| formula | space group | case | method | result |
|---|---|---|---|---|
| TbYGa4 | P6/mmm | neutral Ga vacancy, 24-atom cell, from the pure elements | PBEsol | formation energy 1.80 eV |
| monoclinic ordered ZrSi0.5Ge0.5 | No. 11 | Nb_Zr (next to 3 Ge and 4 Si), 25% Nb | PBE+rVV10L | density of states within about 0.4 eV of the Fermi level 0.398 states/eV per atom |
| rhombohedral ordered In0.6Al0.4As0.8Sb0.2 | No. 160 | (11-20) facet, 8.6 Å film | PBE | mean distance to the nearest neighbour 2.576 Å; distance between the film's outermost nuclei 7.803 Å; shortest distance between two atoms 2.459 Å |
| monoclinic HfSSe | No. 11 | atomically thin sheet, 1 layer | HSE06@PBE | theoretical smallest direct gap 1.642 eV |